With PBEsol on HSE06 geometries, we obtain for hafnium-site nickel in hafnon (hafnium silicate) (charge -1, spin 3/2, about Cs symmetry, nucleus: O with 1 Si at 1.63 Å, 1 Ni at 2.10 Å and 1 Hf at 2.21 Å, 2.1 Å from the atom with the most spin, mean of 2 alike) an isotropic ¹⁷O hyperfine coupling a of -28.5 MHz, an axial ¹⁷O hyperfine coupling b (A∥ = a + 2b) of -5.95 MHz and a net spin on the atom (in its Voronoi cell) of 0.108 electrons.
With r²SCAN+rVV10//rev-vdW-DF2, we obtain for CH₃CH₂CCH* → CH₃CH₂CC* + H* on Co/Si-terminated CoSi₂(110) (remark: the same calculation in rev-vdW-DF2 missed its lab check) an activation barrier from the adsorbed reactant of 1.88 eV and an energy of the transition state relative to the gas-phase reactant of -1.10 eV.
With PBEsol on HSE06 geometries, we obtain for a pair made of silicon-site boron and silicon-site hafnium in beta-silicon nitride in P6₃/m (charge 0, spin 1/2, about Cs symmetry, nucleus: Hf with 5 N at 1.97 to 2.62 Å, part of the defect, 2.04 Å from the atom with the most spin) (remark: the isotropic part lacks core polarization) an isotropic ¹⁷⁷Hf hyperfine coupling a of -18.1 MHz and an axial ¹⁷⁷Hf hyperfine coupling b (A∥ = a + 2b) of 3.88 MHz.
Calculations on the reaction Al(CH3)3* → Al(CH3)2* + CH3* on Al-terminated Al3Ti(110) precovered with 15.0 F per nm² (1.4 nm² cell) with r²SCAN+rVV10//rev-vdW-DF2 (remark: the same calculation in rev-vdW-DF2 missed its lab check on clean surfaces' barriers; the surface itself rearranges; the layer rearranges into a lower form than its reference; the layer has a lower arrangement that the search missed; the saddle has no imaginary mode on a rigid slab; may include a further rebuilding of the surface; the saddle is mainly another motion than the bond's breaking) yield a reverse activation barrier from the separately adsorbed products of 2.26 eV.
With ωB97M-V//ωB97X-D3(BJ), we obtain for the gas-phase oxidative addition Mo(EtCp)2 + H2O → MoH(EtCp)2(OH) (remark: this method missed its lab check on activation energies) an activation enthalpy at 298 K (from separated reactants, triplet path) of 145.4 kJ/mol.
With HSE, we obtain for O vacancy with added S near the amorphous SiO₂/amorphous InGaZnO₄ interface (z = 0.3 Å into amorphous SiO₂, with z = 0 at interface 1) (remark: one site in one model; its depth differs with its charge; this method missed its lab check) an isotropic S-33 hyperfine coupling of the atom with the most spin (charge state +3) of 20.5 MHz.
With rev-vdW-DF2, we obtain for an ordered monolayer of the phosphonic acid C12H11O3P (R-PO(OH)2 → RPO3H* + ½ H2, R = biphenyl-4-yl) on pristine (111) facet of Ag (4.63 × 10¹⁴ molecules/cm², 2 per cell) (remark: this kind of calculation missed its lab check; such tilts were far too large) a mean tilt of the tails from the surface normal of 0.5 degrees.
With r²SCAN+rVV10, we obtain for the Pd/o-Hf₀.₅Zr₀.₅O₂/Pd stack in short circuit ((001)-oriented Pca2_1 film, (110)-oriented metal) (film of 8 cation layers, cation-ordered alloy, lattice-matched fcc Pd, sharp interfaces and one domain, cubic fluorite as the P = 0 reference, at the interface from which the polarization points into the film) (remark: not checked against measurements; an electrode reconstructed) an areal density of contacts from the film's O to the electrode's Pd of 10.1 per nm², a shortest length of contacts from the film's O to the electrode's Pd of 1.98 Å, a mean length of contacts from the film's O to the electrode's Pd of 2.07 Å, an areal density of contacts from the film's Zr to the electrode's Pd of 7.6 per nm², a shortest length of contacts from the film's Zr to the electrode's Pd of 2.91 Å and a mean length of contacts from the film's Zr to the electrode's Pd of 3.30 Å.